{"compound": "ordered Y2AuIn0.5Ga0.5", "space_group": "R-3m", "method": "MS0", "density of states within about 0.2 eV of the Fermi level [states/eV per atom]": 0.521}
{"compound": "ordered AsGaS1.5Te1.5", "space_group": "R3m", "system": "biaxially strained by +1% in the (0001) plane", "method": "LAK", "remark": "doubtful: the average over energy may be far from the value at the Fermi level itself, and can even change the other way", "density of states within about 0.2 eV of the Fermi level [states/eV per atom]": 0.091}
{"compound": "alpha-Ta", "method": "DFT (LDA)", "density of states within about 0.2 eV of the Fermi level [states/eV per atom]": 1.382, "mean Fermi velocity [10⁵ m/s]": 5.888}
{"compound": "Zr2Ni3", "space_group": "Cmce", "method": "DFT-r2SCAN", "density of states within about 0.2 eV of the Fermi level [states/eV per atom]": 1.036, "shear modulus (Hill average) [GPa]": 46.77, "Young's modulus (Hill average) [GPa]": 128.0, "Poisson's ratio (Hill average)": 0.368, "longitudinal speed of sound in a polycrystal [km/s]": 5.352, "transverse speed of sound in a polycrystal [km/s]": 2.442}
{"compound": "MgZnIn2", "space_group": "R-3m", "method": "DFT-r2SCAN", "remark": "doubtful: the k-mesh, or the interpolation on it, may be too coarse", "density of states within about 0.2 eV of the Fermi level [states/eV per atom]": 0.297}
{"compound": "AlB4Sb3As2", "space_group": "R3m", "method": "DFT-r2SCAN", "remark": "doubtful: the cell's symmetry or starting geometry may have kept it from a lower structure", "density of states within about 0.2 eV of the Fermi level [states/eV per atom]": 0.265}
{"compound": "PtNi3Cu3Al", "space_group": "R3m", "method": "DFT (LDA)", "density of states within about 0.2 eV of the Fermi level [states/eV per atom]": 0.586}
{"compound": "Co4Pd3Ni3", "space_group": "P3m1", "method": "vdW-DF2", "density of states within about 0.2 eV of the Fermi level [states/eV per atom]": 1.131, "spin polarisation near the Fermi level [%]": -70.91, "largest spin moment on one atom [μB]": 1.799}
{"compound": "MnFeAu4Ga2", "space_group": "P4/mmm", "system": "using the MnFePt4Ga2 cell parameters", "method": "DFT-HSE06", "density of states within about 0.2 eV of the Fermi level [states/eV per atom]": 0.270, "spin polarisation near the Fermi level [%]": -24.82, "largest spin moment on one atom [μB]": 4.283}
{"compound": "Cd8Pb", "space_group": "I4/mmm", "method": "DFT-r2SCAN", "remark": "doubtful", "density of states within about 0.2 eV of the Fermi level [states/eV per atom]": 0.288}
{"compound": "Hf4MnRh3", "space_group": "P4/mmm", "system": "ε_[110] = +0.8%, uniaxial", "method": "r2SCAN-L", "density of states within about 0.2 eV of the Fermi level [states/eV per atom]": 0.601}
{"compound": "Mg3Rh4Ga", "space_group": "P4/mmm", "method": "DFT-r2SCAN", "remark": "doubtful", "density of states within about 0.2 eV of the Fermi level [states/eV per atom]": 0.385}
{"compound": "YMnC", "space_group": "P4_2/mmc", "method": "PBEsol+SOC", "remark": "not the ground state", "density of states within about 0.2 eV of the Fermi level [states/eV per atom]": 0.883, "largest spin moment on one atom [μB]": 2.554, "largest orbital moment on one atom, in size [μB]": 0.014}
{"compound": "TiTaRu2Ga4", "space_group": "P4mm", "method": "DFT-HSE06", "density of states within about 0.2 eV of the Fermi level [states/eV per atom]": 0.529}
{"compound": "NbVN", "space_group": "P4/nmm", "method": "DFT-PBEsol", "density of states within about 0.2 eV of the Fermi level [states/eV per atom]": 0.443, "shear modulus (Hill average) [GPa]": 158.0, "Young's modulus (Hill average) [GPa]": 400.0, "elastic constant C12 [GPa]": 213.2, "elastic constant C13 [GPa]": 162.4, "elastic constant C33 [GPa]": 481.2}
{"compound": "Cd2Fe3Ge", "space_group": "R-3m", "method": "DFT-r2SCAN", "density of states within about 0.2 eV of the Fermi level [states/eV per atom]": 0.772, "spin polarisation near the Fermi level [%]": -46.86, "largest spin moment on one atom [μB]": 2.549}